Simulation summary

When Sc4O3SeS2 (space group C2) is calculated with PBE, the longitudinal wave velocity of the polycrystalline aggregate is 6.679 km s⁻¹, the polycrystalline shear wave velocity is 3.387 km s⁻¹ and the elastic Debye temperature θ_D is 443.6 K.
When Ga3Al3As5P (space group No. 8) is calculated with SevenNet-l3i5 (machine-learned potential), the longitudinal wave velocity of the polycrystalline aggregate is 5.076 km s⁻¹, the polycrystalline shear wave velocity is 2.757 km s⁻¹ and the elastic Debye temperature θ_D is 321.3 K.
When cubic gallium monophosphide is calculated with PBE+D3, the longitudinal wave velocity of the polycrystalline aggregate is 5.991 km s⁻¹, the polycrystalline shear wave velocity is 3.526 km s⁻¹ and the elastic Debye temperature θ_D is 423.9 K. In experiments on it, the longitudinal speed of sound is 6.32 km/s (298 K), the transverse speed of sound is 3.75 km/s and the Debye temperature is 446 K (sphalerite).
We ran PBEsol on Li9BiSb2 (space group No. 71) and found that its longitudinal wave velocity of the polycrystalline aggregate is 4.075 km s⁻¹, its polycrystalline shear wave velocity is 2.541 km s⁻¹ and its elastic Debye temperature θ_D is 321.1 K.